formula & method & γ_int [J/m2] \\
\hline
6H-SiC(0001) contacted by ScSe & DFT-r2SCAN & 1.24 \\